Computed values

Compound & Case & Theory & Remark & Result \\
\hline
C$_{2}$H$_{2}$_ad → CHC_ad + H_ad on Al-terminated γ-TiAl (110) & - & harmonic transition-state theory on optB88-vdW//rev-vdW-DF2 & the same calculation in rev-vdW-DF2 missed its lab check on barriers & log10 of the forward rate constant in s⁻¹ at 200 °C 8.7; log10 of the forward rate constant in s⁻¹ at 300 °C 9.5; log10 of the forward rate constant in s⁻¹ at 400 °C 10.1; log10 of the reverse rate constant in s⁻¹ at 300 °C, per site at unit coverages 5.8; log10 of the reactive sticking probability at 300 °C 0.0 \\
the reaction Rh(cyclo[CH2CH2CHCHCH2CHCHCH])(Cp)* → Rh(Cp)* + cyclo[CH2CH2CHCHCH2CHCHCH]* on Rh(211) & - & harmonic transition-state theory on rev-vdW-DF2 & this method missed its lab check on barriers; the barrier may be far too high, as the path may not begin at the reactant's lowest pose & log10 of the forward rate constant in s⁻¹ at 200 °C 4.5; log10 of the forward rate constant in s⁻¹ at 300 °C 6.1; log10 of the forward rate constant in s⁻¹ at 400 °C 7.3; log10 of the reverse rate constant in s⁻¹ at 300 °C, per site at unit coverages -0.6 \\
N$_{2}$H$_{4}$* → 2 NH$_{2}$* on F-precovered Ir(111) (13.6 F/nm²) & slab cell with a surface area of 1.03 nm² & harmonic transition-state theory on rev-vdW-DF2 & this method missed its lab check on clean surfaces' barriers; no saddle, and the path may rise further & log10 of the forward rate constant in s⁻¹ at 200 °C 5.9; log10 of the forward rate constant in s⁻¹ at 300 °C 7.3; log10 of the forward rate constant in s⁻¹ at 400 °C 8.3; log10 of the reverse rate constant in s⁻¹ at 300 °C, per site at unit coverages 8.0 \\
Al(C$_{2}$H$_{5}$)$_{3}$Br* → Al(C$_{2}$H$_{5}$)$_{2}$Br* + C$_{2}$H$_{5}$* on Al-terminated Al$_{3}$Ti(110) & - & harmonic transition-state theory on r²SCAN+rVV10//rev-vdW-DF2 & the same calculation in rev-vdW-DF2 missed its lab check on barriers; only an estimate, as no saddle converged; a reactant or product has no intact minimum & log10 of the forward rate constant in s⁻¹ at 200 °C 8.5; log10 of the forward rate constant in s⁻¹ at 300 °C 9.3; log10 of the forward rate constant in s⁻¹ at 400 °C 9.8 \\